Compound, Space group, Case, Method, Remark, Result
MoNi, -, "(001) slab, ~11 Å slab cut parallel to {001} of the tetragonal parent structure, with Nb occupying the outermost Mo sites", WC, -, density of states within about 0.2 eV of the Fermi level 1.196 states/eV per atom; largest spin moment on one atom 0.000 μB
face-centered cubic gold, -, "(001) surface, slab thickness = 6.2 Å", DFT (r2SCAN), -, density of states within about 0.2 eV of the Fermi level 0.283 states/eV per atom
Ge4SiC3, P3m1, "(11-20) surface, 6.7 Å film", PW91, -, density of states within about 0.2 eV of the Fermi level 0.234 states/eV per atom
MnFePBr, Pmm2, -, rVV10, -, density of states within about 0.2 eV of the Fermi level 0.649 states/eV per atom; mean Fermi velocity 2.774 10⁵ m/s; spin polarisation near the Fermi level 43.71 %; shear modulus (Hill average) 21.82 GPa; Young's modulus (Hill average) 55.92 GPa; largest spin moment on one atom 2.356 μB
delta-titanium nitride, -, "(110) surface, slab thickness = 9.0 Å", DFT (r2SCAN), -, density of states within about 0.2 eV of the Fermi level 0.371 states/eV per atom
B2 IrAl, Pm-3m, "(110) surface, 4.2 Å film", DFT-PBEsol, -, density of states within about 0.2 eV of the Fermi level 0.747 states/eV per atom
LaRu3SiSb, P-6m2, "(11-20) surface, 11.5 Å film", optB88-vdW, -, density of states within about 0.2 eV of the Fermi level 0.833 states/eV per atom
TiCr2Si6, C222, -, rVV10, -, density of states within about 0.2 eV of the Fermi level 0.579 states/eV per atom
ZrTiSe3Te, Pm, "sheet, 1 layer", DFT (LDA), doubtful, density of states within about 0.2 eV of the Fermi level 0.256 states/eV per atom
FePtPd2Ni2, C2, "(100) surface, 6.5 Å film", DFT (r2SCAN), -, density of states within about 0.2 eV of the Fermi level 0.867 states/eV per atom; spin polarisation near the Fermi level -60.76 %; largest spin moment on one atom 3.374 μB
PtNi2CuAl6, P3m1, "(11-20) surface, slab thickness = 4.1 Å", r2SCAN+rVV10, doubtful, density of states within about 0.2 eV of the Fermi level 0.533 states/eV per atom
FeB-type titanium monosilicide, -, -, RPBE, -, density of states within about 0.2 eV of the Fermi level 0.295 states/eV per atom
CdI2-type iron(II) bromide, P-3m1, "nanosheet, 2L", DFT (LDA), -, density of states within about 0.2 eV of the Fermi level 0.870 states/eV per atom; spin polarisation near the Fermi level -99.98 %; largest spin moment on one atom 3.410 μB
TiCoNiSi2, I-4m2, "(100) surface, slab thickness = 3.6 Å", DFT (LDA), -, density of states within about 0.2 eV of the Fermi level 0.791 states/eV per atom
Ag2In3, -, "(0001) slab, about 12 Å thick, with tin in place of the outermost indium", r2SCAN+rVV10, doubtful, density of states within about 0.2 eV of the Fermi level 0.276 states/eV per atom
NbW, Cmmm, "(100) surface, slab thickness = 11.2 Å", DFT-PBE, -, density of states within about 0.2 eV of the Fermi level 1.171 states/eV per atom
HfTaSe4, P2/m, "nanosheet, 1 monolayer", optB88-vdW, -, density of states within about 0.2 eV of the Fermi level 0.388 states/eV per atom
D019 yttrium trialuminide, -, "(0001) surface, slab thickness = 9.1 Å", DFT-PBEsol, -, density of states within about 0.2 eV of the Fermi level 0.684 states/eV per atom
Si3C2Ge, Imm2, -, DFT (LDA), -, density of states within about 0.2 eV of the Fermi level 0.130 states/eV per atom
Co3Pd, Imm2, "(100) surface, slab thickness = 5.1 Å", DFT-PBE, -, density of states within about 0.2 eV of the Fermi level 1.217 states/eV per atom; spin polarisation near the Fermi level -74.17 %; largest spin moment on one atom 1.964 μB
HfSTe, P3m1, "sheet, 2 layers", DFT (LDA), -, density of states within about 0.2 eV of the Fermi level 0.245 states/eV per atom
Ni, -, "(11-20) film, about 8 Å thick, with Fe for the outermost Ni", DFT (LDA), -, density of states within about 0.2 eV of the Fermi level 1.448 states/eV per atom; spin polarisation near the Fermi level -68.13 %; largest spin moment on one atom 3.061 μB
HfZrN2, P-6m2, "(11-20) surface, slab thickness = 7.9 Å", DFT-PBE, -, density of states within about 0.2 eV of the Fermi level 0.537 states/eV per atom
ZrTiGeSi3, C2, -, DFT (LDA), -, density of states within about 0.2 eV of the Fermi level 0.360 states/eV per atom